Relaxed structures from a DFT study of interstitial H near the interface of GeO2 on Ge(111)

They can include metastable forms and reference structures, such as a clean host or a free molecule. Learned potentials proposed many of the starting structures, and made any amorphous part.

A periodic cell (Ge238H9O128, charge +1), relaxed in HSE06:
375
Lattice="10.0349 10.4286 0 -14.0489 10.4286 0 0.332 0.7601 27.855" pbc="T T T"
Ge -9.844 10.632 0.791
Ge 2.186 10.635 0.788
Ge -7.864 14.1 0.814
Ge 4.179 14.107 0.819
Ge 2.094 3.618 0.949
Ge -7.937 7.211 0.868
Ge 4.101 7.212 0.859
Ge 0.089 14.043 0.947
Ge -0.124 0.294 0.981
Ge -0.014 7.147 0.985
Ge -2.136 10.716 0.988
Ge -2.017 17.572 0.977
Ge -1.943 3.744 1.128
Ge -3.948 14.168 1.125
Ge -3.868 7.263 1.216
Ge -5.913 10.646 1.169
Ge 6.127 10.662 1.168
Ge -5.876 17.691 1.211
Ge -12.008 9.554 1.459
Ge 0.028 9.552 1.482
Ge -5.94 6.025 1.62
Ge 2.096 6.017 1.598
Ge -9.889 12.947 1.636
Ge 2.155 12.949 1.637
Ge 0.091 16.443 1.597
Ge -7.95 16.451 1.604
Ge 0.074 2.571 1.829
Ge -7.952 9.46 1.798
Ge 4.085 9.467 1.774
Ge -5.945 12.987 1.842
Ge -1.931 12.995 1.829
Ge 6.096 13 1.858
Ge -1.929 6.023 1.987
Ge 8.088 9.526 2.039
Ge -3.935 16.45 1.976
Ge -3.954 9.521 2.057
Ge -11.946 9.539 4.022
Ge -5.938 6.013 4.118
Ge 2.082 6.02 4.092
Ge 0.074 9.528 4.052
Ge -9.92 12.96 4.125
Ge 2.121 12.964 4.127
Ge -7.953 16.436 4.1
Ge 0.081 16.447 4.091
Ge -7.941 9.497 4.241
Ge 4.079 9.513 4.211
Ge 0.095 2.56 4.263
Ge -5.947 12.983 4.271
Ge -1.911 12.981 4.263
Ge 6.091 13.012 4.291
Ge -1.919 6.018 4.393
Ge -3.928 9.507 4.443
Ge 8.113 9.519 4.425
Ge -3.918 16.441 4.38
Ge 4.088 4.863 4.934
Ge 2.087 15.293 4.941
Ge -9.979 8.337 4.959
Ge 2.061 8.338 4.961
Ge 6.063 8.311 5.006
Ge -11.931 11.815 4.99
Ge -7.95 11.82 5.048
Ge 0.114 11.813 4.994
Ge 4.095 11.825 5.046
Ge -5.981 15.302 5.048
Ge -3.863 18.806 5.039
Ge -3.976 4.896 5.1
Ge 0.131 4.873 5.066
Ge -5.961 8.298 5.069
Ge -1.871 8.366 5.098
Ge -3.926 11.86 5.103
Ge 8.111 11.868 5.095
Ge -1.87 15.296 5.059
Ge 4.077 4.857 7.402
Ge -9.962 8.336 7.45
Ge 6.012 8.356 7.449
Ge 2.08 15.29 7.409
Ge -3.973 4.895 7.546
Ge 0.122 4.864 7.506
Ge -5.96 8.312 7.517
Ge 2.072 8.338 7.452
Ge -11.936 11.818 7.472
Ge -7.94 11.828 7.497
Ge -3.93 11.849 7.532
Ge 0.103 11.815 7.472
Ge 4.097 11.835 7.495
Ge 8.11 11.869 7.522
Ge -5.978 15.237 7.492
Ge -1.875 15.284 7.5
Ge -3.835 18.825 7.493
Ge -1.902 8.352 7.556
Ge -5.942 17.634 7.944
Ge 0.078 0.279 8.32
Ge 2.123 3.706 8.33
Ge -1.927 3.767 8.299
Ge 4.06 7.139 8.304
Ge -7.971 7.15 8.3
Ge 0.102 7.167 8.332
Ge -5.931 10.649 8.289
Ge -9.935 10.658 8.284
Ge -1.919 10.687 8.318
Ge 2.109 10.66 8.284
Ge 6.116 10.668 8.287
Ge -8.014 14.148 8.329
Ge 0.128 14.131 8.329
Ge -3.915 14.181 8.3
Ge 4.047 14.153 8.324
Ge -1.893 17.582 8.332
Ge -3.943 7.207 8.376
H -6.053 17.66 9.614
Ge -1.938 3.771 10.733
Ge -5.917 10.646 10.732
Ge -9.904 10.664 10.732
Ge 2.126 10.667 10.732
Ge 6.108 10.656 10.736
Ge -3.952 14.181 10.737
Ge 2.138 3.721 10.806
Ge -7.964 7.137 10.767
Ge 4.07 7.149 10.777
Ge 0.095 7.154 10.775
Ge -1.93 10.696 10.766
Ge 10.127 10.703 10.772
Ge -8.01 14.134 10.792
Ge 0.13 14.148 10.805
Ge 4.024 14.146 10.783
Ge -1.899 17.594 10.778
Ge -3.968 7.198 10.853
Ge -5.978 17.631 11.284
Ge -11.927 9.512 11.444
Ge 0.106 9.506 11.433
Ge 6.076 13.008 11.441
Ge 0.076 2.627 11.528
Ge -7.909 9.46 11.519
Ge 4.122 9.469 11.53
Ge -5.967 12.99 11.452
Ge -1.925 13.047 11.525
Ge -1.933 6.064 11.635
Ge -5.987 6.006 11.701
Ge 2.084 6.029 11.709
Ge -3.921 9.534 11.653
Ge 8.117 9.622 11.723
Ge -9.961 12.926 11.721
Ge 2.085 12.928 11.718
Ge -3.876 16.452 11.695
Ge 0.087 16.456 11.707
Ge -8.067 16.394 11.786
Ge -11.938 9.482 13.835
Ge 0.1 9.481 13.825
Ge 6.065 13.033 13.845
Ge -5.973 13.023 13.852
Ge 0.076 2.657 13.96
Ge -7.866 9.437 13.951
Ge 4.17 9.444 13.962
Ge -1.935 13.079 13.956
Ge -1.978 6.045 14.096
Ge -3.917 9.546 14.139
Ge -6.024 5.941 14.207
Ge 2.029 6.074 14.216
Ge 8.126 9.576 14.206
Ge -9.972 12.856 14.247
Ge 2.064 12.858 14.242
Ge -3.968 16.462 14.156
Ge 0.024 16.5 14.213
Ge -8.043 16.357 14.286
Ge -12.124 11.72 14.744
Ge -0.084 11.715 14.739
Ge -3.968 11.958 14.674
Ge 8.07 11.992 14.7
Ge -3.954 4.826 14.817
Ge -1.843 8.4 14.776
Ge -9.931 8.49 14.792
Ge 2.103 8.492 14.793
Ge -7.814 11.716 14.758
Ge 4.227 11.728 14.756
Ge -5.956 15.236 14.842
Ge -3.843 18.834 14.797
Ge -5.885 8.293 14.9
Ge 6.148 8.305 14.924
Ge -0.003 4.914 14.959
Ge 1.941 15.169 15.034
Ge -1.988 15.323 14.985
Ge 3.929 4.732 15.063
H -3.804 4.655 16.323
O -7.181 11.21 16.349
O 4.875 11.232 16.346
O -4.112 12.565 16.345
H -5.798 15.058 16.347
O -2.099 2.182 16.367
O -12.763 11.495 16.4
O -0.739 11.488 16.39
O -1.416 8.593 16.509
O -9.922 9.058 16.501
O 2.115 9.057 16.503
O -3.413 19.031 16.526
O -5.627 8.276 16.675
O 6.409 8.297 16.698
O 1.711 14.747 16.748
O 3.717 4.306 16.773
O -8.066 7.166 17.319
O 3.977 7.169 17.325
Ge -1.294 10.12 17.336
Ge -3.298 20.562 17.348
Ge 0.21 5.295 17.399
O 1.278 6.672 17.395
Ge -1.784 15.72 17.418
O -0.744 17.118 17.411
O -5.781 5.603 17.703
O -7.785 16.045 17.706
Ge -6.411 7.227 17.829
Ge 5.627 7.237 17.845
Ge -9.598 7.885 17.761
Ge 2.439 7.881 17.76
O -2.919 10.457 17.888
O 9.118 10.473 17.874
Ge -3.87 11.918 17.93
Ge 8.169 11.934 17.943
Ge -7.056 11.707 18
Ge 4.983 11.702 18.005
O -7.733 13.31 18.039
O 4.293 13.299 18.075
Ge 2.905 3.872 18.235
O 1.181 4.056 18.188
Ge 0.924 14.299 18.218
O -0.801 14.494 18.21
O -1.163 5.848 18.321
O -3.176 16.259 18.319
O -10.85 12.614 18.542
O 1.202 12.605 18.503
O -12.182 10.012 18.648
O -0.13 10.003 18.627
O -5.438 11.636 18.627
O 6.601 11.635 18.632
O -0.99 2.709 18.84
O -2.989 13.135 18.806
Ge -7.243 14.791 18.791
Ge 4.805 14.789 18.795
O -3.499 4.411 18.88
O -7.963 10.548 18.894
O 4.086 10.516 18.875
O -5.514 14.842 18.9
O -3.473 7.213 19.298
O -5.477 17.645 19.301
Ge -2.508 5.755 19.399
O -9.588 8.398 19.413
O 2.444 8.389 19.415
Ge -4.516 16.185 19.406
O 3.539 4.861 19.535
O -6.224 7.774 19.465
O 5.818 7.774 19.483
Ge 0.46 11.392 19.519
O 1.573 15.279 19.518
Ge -11.59 11.393 19.55
Ge -8.944 9.859 20.129
Ge 3.096 9.852 20.121
Ge -4.693 7.946 20.309
Ge 7.354 7.946 20.317
Ge -0.272 2.543 20.424
O -4.399 9.649 20.372
O 7.65 9.649 20.382
Ge -2.27 12.974 20.392
O -7.88 14.807 20.414
O 4.19 14.826 20.427
O 1.12 1.513 20.496
O -0.875 11.95 20.465
O -10.291 10.864 20.575
O 1.757 10.872 20.553
Ge -9.531 15.026 20.943
Ge 2.532 15.03 20.942
O -1.736 14.484 21.042
O 0.271 4.052 21.069
O -2.088 5.571 21.063
O -4.09 16.01 21.07
O -3.588 12.316 21.322
O 8.442 12.318 21.353
O -8.006 9.567 21.549
O 4.03 9.571 21.546
O 0.43 6.747 21.705
Ge -4.161 10.725 21.711
Ge 7.879 10.72 21.728
O -1.567 17.173 21.703
Ge -0.59 5.318 21.921
O 4.548 6.012 21.944
O -4.813 7.139 21.857
O -10.093 13.673 21.886
O 1.964 13.676 21.88
Ge -2.586 15.742 21.915
O 2.544 16.444 21.944
O -6.817 17.558 21.86
O 0.23 9.531 22.589
O -2.847 9.969 22.579
O 9.199 9.968 22.59
O 6.393 10.84 22.613
O -5.643 10.863 22.601
O -1.778 19.957 22.602
Ge 5.89 6.645 22.864
Ge -6.15 6.65 22.865
Ge 0.807 7.916 22.922
Ge -1.197 18.341 22.925
Ge -8.151 9.023 23.197
Ge 3.89 9.021 23.193
O -9.542 7.978 23.296
O 2.498 7.976 23.288
H -0.88 4.971 23.358
O -11.981 12.255 23.407
O 0.067 12.261 23.389
H -2.864 15.382 23.35
H -5.473 11.134 23.511
H 6.557 11.113 23.524
Ge -10.676 13.404 23.498
Ge 1.375 13.406 23.489
O -6.789 8.049 23.675
O 5.251 8.046 23.67
Ge 0.031 10.614 23.946
Ge -12.011 10.607 23.962
O -5.661 5.43 24.051
O -7.672 15.854 24.05
O 2.757 4.451 24.199
O 0.759 14.879 24.195
O -0.106 7.47 24.346
Ge -2.891 9.79 24.288
O -2.114 17.884 24.343
Ge -4.897 20.215 24.299
O -8.088 10.327 24.359
O 3.954 10.321 24.361
O -3.297 8.134 24.555
O -9.424 12.819 24.578
O 2.624 12.817 24.569
O -5.312 18.559 24.556
O -1.362 10.288 24.91
O -3.367 20.701 24.926
O -4.077 10.881 24.954
O 7.967 10.881 24.96
O 1.276 10.337 25.136
O -10.763 10.337 25.152
Ge -9.268 11.215 25.28
Ge 2.771 11.213 25.273
O -2.076 3.109 25.747
Ge 2.914 5.068 25.816
Ge -5.873 5.478 25.792
Ge 0.417 6.778 25.835
O -4.095 13.526 25.758
Ge 0.914 15.492 25.814
Ge -7.885 15.899 25.791
Ge -1.591 17.191 25.831
O -0.151 5.132 25.915
O -2.837 5.773 25.896
O 2.143 6.623 25.949
O -2.159 15.545 25.909
O -4.843 16.195 25.894
O 0.135 17.043 25.948
Ge -3.562 7.337 26.058
Ge -5.57 17.757 26.057
O 4.513 5.514 26.288
O -5.257 7.025 26.326
O 2.51 15.944 26.287
O -7.265 17.443 26.33
Ge -3.938 11.897 26.36
Ge 8.107 11.911 26.356
Ge -1.704 4.612 26.565
Ge -3.712 15.032 26.564
O -7.229 14.69 26.888
O 4.819 14.7 26.893
O 2.347 3.979 27.05
O -8.889 11.354 26.961
O 3.138 11.356 26.956
O 0.346 14.402 27.048
O -0.144 7.788 27.117
O -2.156 18.2 27.113
O -0.392 1.325 27.172
H -7.621 8.126 27.207
H 4.414 8.119 27.197
O -2.402 11.742 27.177
O -5.345 11.414 27.262
O 6.696 11.447 27.261
O -3.107 8.378 27.36
O -5.114 18.801 27.356

A periodic cell (Ge238H9O128, net moment 1 μB), relaxed in HSE06:
375
Lattice="10.0349 10.4286 0 -14.0489 10.4286 0 0.332 0.7601 27.855" pbc="T T T"
Ge -9.837 10.637 0.778
Ge 2.183 10.64 0.78
Ge -7.864 14.101 0.814
Ge 4.178 14.109 0.823
Ge -7.939 7.211 0.872
Ge 4.1 7.212 0.858
Ge 0.089 14.044 0.948
Ge -0.119 0.295 0.977
Ge 2.096 3.619 0.953
Ge -0.013 7.149 0.988
Ge -2.136 10.716 0.989
Ge -2.019 17.576 0.973
Ge -1.942 3.744 1.131
Ge -3.946 14.17 1.129
Ge -3.868 7.264 1.219
Ge -5.915 10.638 1.157
Ge 6.127 10.662 1.165
Ge -5.876 17.692 1.214
Ge -11.995 9.562 1.438
Ge 0.028 9.555 1.487
Ge -5.941 6.026 1.626
Ge 2.097 6.018 1.604
Ge -9.887 12.948 1.64
Ge 2.154 12.951 1.641
Ge 0.088 16.443 1.599
Ge -7.951 16.451 1.609
Ge 0.076 2.57 1.834
Ge -7.954 9.461 1.8
Ge 4.079 9.473 1.761
Ge -5.944 12.977 1.826
Ge -1.931 12.995 1.831
Ge 6.095 12.999 1.861
Ge -1.929 6.025 1.989
Ge 8.09 9.53 2.039
Ge -3.933 16.454 1.98
Ge -3.956 9.523 2.059
Ge -11.937 9.544 3.992
Ge -5.938 6.015 4.123
Ge 2.085 6.022 4.098
Ge 0.075 9.528 4.057
Ge -9.919 12.964 4.129
Ge 2.121 12.966 4.131
Ge -7.948 16.442 4.104
Ge 0.076 16.449 4.093
Ge -7.943 9.499 4.244
Ge 4.073 9.516 4.193
Ge 0.096 2.558 4.267
Ge -5.948 12.978 4.252
Ge -1.913 12.984 4.267
Ge 6.092 13.009 4.294
Ge -1.918 6.017 4.395
Ge -3.928 9.508 4.447
Ge 8.114 9.513 4.427
Ge -3.924 16.448 4.384
Ge 4.094 4.867 4.938
Ge 2.083 15.296 4.943
Ge -9.983 8.343 4.955
Ge 2.063 8.342 4.962
Ge 6.052 8.322 4.998
Ge -11.927 11.811 4.986
Ge -7.947 11.823 5.049
Ge 0.113 11.815 4.995
Ge 4.093 11.822 5.045
Ge -5.98 15.29 5.037
Ge -3.846 18.818 5.021
Ge -3.975 4.895 5.101
Ge 0.132 4.872 5.068
Ge -5.961 8.301 5.07
Ge -1.872 8.367 5.099
Ge -3.931 11.862 5.102
Ge 8.112 11.863 5.097
Ge -1.876 15.3 5.061
Ge 4.083 4.862 7.408
Ge -9.97 8.338 7.449
Ge 6.04 8.344 7.426
Ge 2.08 15.291 7.412
Ge -3.972 4.894 7.547
Ge 0.124 4.863 7.509
Ge -5.961 8.317 7.519
Ge 2.086 8.336 7.457
Ge -11.941 11.815 7.472
Ge -7.939 11.842 7.501
Ge 0.104 11.817 7.474
Ge 4.106 11.828 7.496
Ge -3.933 11.862 7.535
Ge 8.11 11.862 7.526
Ge -5.976 15.271 7.464
Ge -1.882 15.289 7.503
Ge -3.845 18.821 7.455
Ge -1.899 8.355 7.558
Ge -5.922 17.65 7.926
Ge 0.077 0.263 8.316
Ge 2.127 3.705 8.327
Ge -1.925 3.762 8.298
Ge 4.085 7.146 8.305
Ge -7.976 7.154 8.297
Ge 0.107 7.169 8.33
Ge 6.121 10.649 8.287
Ge -9.934 10.663 8.281
Ge -5.933 10.655 8.287
Ge -1.923 10.692 8.315
Ge 2.111 10.66 8.282
Ge 0.122 14.135 8.327
Ge 4.048 14.149 8.321
Ge -7.996 14.168 8.33
Ge -3.931 14.198 8.299
Ge -1.909 17.593 8.328
Ge -3.942 7.208 8.373
H -6.011 17.654 9.629
Ge -1.937 3.767 10.733
Ge 6.123 10.643 10.741
Ge -9.911 10.666 10.732
Ge -5.922 10.653 10.732
Ge 2.129 10.665 10.731
Ge -3.959 14.206 10.742
Ge 2.135 3.717 10.806
Ge -7.974 7.138 10.765
Ge 4.084 7.141 10.785
Ge -3.97 7.198 10.85
Ge 0.096 7.153 10.774
Ge -1.932 10.702 10.765
Ge 10.108 10.685 10.774
Ge 4.027 14.142 10.781
Ge -8.011 14.155 10.799
Ge 0.125 14.15 10.803
Ge -1.929 17.59 10.781
Ge -6.004 17.624 11.312
Ge -11.935 9.51 11.44
Ge 0.104 9.508 11.429
Ge -5.97 12.999 11.448
Ge 6.078 12.998 11.439
Ge 0.075 2.614 11.524
Ge -7.914 9.461 11.516
Ge 4.126 9.466 11.527
Ge -1.936 13.056 11.52
Ge -1.934 6.063 11.63
Ge -3.924 9.535 11.644
Ge -5.992 6.006 11.692
Ge 2.088 6.029 11.704
Ge -9.957 12.93 11.716
Ge 2.082 12.929 11.711
Ge -3.907 16.468 11.73
Ge 0.069 16.46 11.699
Ge 8.114 9.596 11.759
Ge -8.061 16.401 11.832
Ge -11.948 9.478 13.833
Ge 0.104 9.478 13.821
Ge -5.977 13.026 13.849
Ge 6.072 13.032 13.843
Ge 0.073 2.651 13.957
Ge -7.872 9.436 13.95
Ge 4.176 9.439 13.961
Ge -1.934 13.08 13.952
Ge -1.977 6.044 14.091
Ge -3.917 9.546 14.129
Ge -6.025 5.941 14.197
Ge 2.036 6.067 14.211
Ge 8.126 9.59 14.228
Ge -9.976 12.863 14.241
Ge 2.065 12.856 14.234
Ge -3.96 16.453 14.175
Ge 0.019 16.496 14.207
Ge -8.053 16.349 14.312
Ge -12.122 11.719 14.741
Ge -0.084 11.715 14.73
Ge 4.229 11.726 14.748
Ge -3.97 11.958 14.664
Ge 8.071 11.998 14.727
Ge -3.955 4.827 14.81
Ge -1.843 8.4 14.769
Ge -9.94 8.486 14.788
Ge 2.107 8.486 14.789
Ge -7.82 11.716 14.753
Ge -3.85 18.829 14.808
Ge 0.002 4.912 14.946
Ge -5.885 8.293 14.891
Ge 6.155 8.302 14.93
Ge -5.956 15.235 14.853
Ge 1.938 15.169 15.024
Ge -1.983 15.317 15.001
Ge 3.932 4.732 15.088
H -3.811 4.66 16.317
O -7.191 11.2 16.348
O 4.878 11.241 16.343
O -4.111 12.558 16.34
O -2.086 2.221 16.388
O -12.741 11.499 16.409
O -0.733 11.49 16.387
H -5.801 15.032 16.355
O -1.419 8.595 16.506
O -9.945 9.045 16.503
O 2.108 9.045 16.504
O -3.408 19.036 16.537
O -5.611 8.269 16.667
O 6.398 8.313 16.712
O 1.7 14.754 16.742
O 3.699 4.284 16.794
O -8.057 7.182 17.305
O 3.973 7.161 17.338
Ge -1.289 10.121 17.33
Ge -3.292 20.57 17.349
Ge 0.203 5.285 17.387
O 1.279 6.657 17.418
Ge -1.776 15.7 17.431
O -0.723 17.089 17.452
O -5.785 5.599 17.704
O -7.782 16.055 17.713
Ge -6.404 7.228 17.82
Ge -9.595 7.879 17.76
Ge 2.434 7.874 17.763
Ge 5.624 7.245 17.851
O -2.909 10.461 17.899
O 9.124 10.491 17.876
Ge -3.869 11.915 17.925
Ge -7.055 11.711 17.991
Ge 4.982 11.7 18.003
Ge 8.169 11.948 17.954
O -7.719 13.319 18.017
O 4.285 13.293 18.09
O 1.156 4.042 18.194
Ge 0.929 14.297 18.215
O -0.799 14.472 18.232
Ge 2.881 3.867 18.252
O -1.175 5.843 18.303
O -3.17 16.25 18.33
O 1.22 12.605 18.5
O -0.123 10.004 18.62
O -5.437 11.629 18.62
O 6.599 11.632 18.634
O -10.858 12.617 18.585
O -12.188 10.012 18.661
O -3 13.14 18.805
Ge -7.245 14.794 18.79
Ge 4.801 14.787 18.797
O -1.006 2.712 18.879
O -3.504 4.405 18.881
O 4.089 10.507 18.87
O -7.973 10.578 18.905
O -5.518 14.846 18.922
O -3.471 7.208 19.298
O -5.469 17.652 19.306
Ge -2.508 5.748 19.391
O -9.574 8.399 19.411
O 2.441 8.388 19.418
Ge -4.512 16.188 19.412
O 3.507 4.869 19.549
O -6.221 7.775 19.458
O 5.819 7.775 19.491
Ge 0.468 11.394 19.51
O 1.581 15.285 19.509
Ge -11.599 11.385 19.575
Ge -8.943 9.862 20.13
Ge 3.097 9.85 20.118
Ge -4.692 7.944 20.304
Ge 7.356 7.946 20.32
O -4.396 9.647 20.368
O 7.653 9.65 20.393
Ge -2.265 12.977 20.382
O -7.899 14.793 20.406
O 4.192 14.834 20.431
O 1.107 1.496 20.522
Ge -0.278 2.535 20.454
O 1.76 10.873 20.55
O -0.869 11.955 20.452
O -10.299 10.847 20.595
Ge -9.546 15.025 20.942
Ge 2.531 15.037 20.938
O -1.736 14.484 21.041
O 0.276 4.039 21.104
O -2.083 5.56 21.054
O -4.087 16.019 21.078
O -3.576 12.312 21.321
O 8.436 12.315 21.389
O -7.997 9.565 21.545
O 4.031 9.576 21.546
O 0.429 6.743 21.708
Ge -4.153 10.723 21.706
Ge 7.88 10.711 21.746
O -1.557 17.173 21.703
Ge -0.594 5.317 21.93
O 4.546 6.009 21.946
O -4.813 7.139 21.854
O -10.109 13.672 21.885
O 1.954 13.682 21.869
Ge -2.581 15.744 21.916
O 2.542 16.447 21.946
O -6.815 17.55 21.859
O 0.232 9.529 22.58
O -2.842 9.959 22.573
O 9.205 9.959 22.599
O 6.394 10.819 22.633
O -5.634 10.864 22.597
O -1.777 19.956 22.609
Ge 5.891 6.64 22.862
Ge -6.148 6.651 22.865
Ge 0.809 7.915 22.921
Ge -1.191 18.34 22.926
Ge -8.144 9.027 23.193
Ge 3.893 9.02 23.19
O -9.537 7.983 23.296
O 2.501 7.975 23.283
H -0.899 4.987 23.368
O -11.987 12.253 23.419
O 0.065 12.26 23.38
H -2.855 15.383 23.352
H -5.46 11.129 23.509
H 6.559 11.088 23.546
Ge -10.685 13.405 23.5
Ge 1.372 13.406 23.479
O 5.253 8.043 23.666
O -6.784 8.052 23.674
Ge 0.032 10.613 23.937
O -5.658 5.431 24.049
Ge -12.005 10.604 23.971
O -7.672 15.848 24.047
O 2.748 4.452 24.2
O 0.755 14.875 24.193
O -0.105 7.477 24.347
Ge -2.887 9.788 24.283
O -8.08 10.337 24.348
O -2.111 17.88 24.34
Ge -4.888 20.209 24.309
O 3.958 10.316 24.362
O 2.629 12.814 24.546
O -3.295 8.133 24.556
O -9.424 12.824 24.57
O -5.307 18.553 24.56
O -1.358 10.287 24.904
O -4.069 10.887 24.94
O -3.358 20.691 24.938
O 7.976 10.88 24.962
O 1.28 10.337 25.124
O -10.75 10.34 25.154
Ge -9.256 11.223 25.275
Ge 2.773 11.216 25.264
O -2.074 3.113 25.743
Ge 2.909 5.07 25.817
Ge -5.872 5.479 25.792
Ge 0.415 6.783 25.837
O -4.104 13.521 25.765
Ge 0.913 15.488 25.813
Ge -7.887 15.898 25.789
Ge -1.594 17.183 25.829
O -0.154 5.137 25.912
O -2.838 5.775 25.897
O 2.14 6.627 25.945
O -2.163 15.536 25.897
O -4.843 16.19 25.897
O 0.132 17.038 25.943
Ge -3.563 7.339 26.061
Ge -5.57 17.751 26.061
O 4.509 5.519 26.278
O -5.259 7.028 26.322
O 2.509 15.946 26.277
O -7.267 17.443 26.322
Ge -3.938 11.89 26.358
Ge 8.109 11.917 26.356
Ge -1.704 4.614 26.568
Ge -3.711 15.027 26.569
O 3.13 11.378 26.944
O -7.236 14.688 26.884
O 4.817 14.703 26.894
O -8.864 11.371 26.95
O 0.348 14.4 27.047
O 2.345 3.983 27.051
O -0.144 7.794 27.118
O -2.162 18.19 27.108
O -0.389 1.334 27.169
H -7.62 8.125 27.21
H 4.409 8.112 27.195
O -5.341 11.382 27.25
O -2.401 11.739 27.174
O 6.696 11.453 27.256
O -3.108 8.38 27.361
O -5.117 18.802 27.355
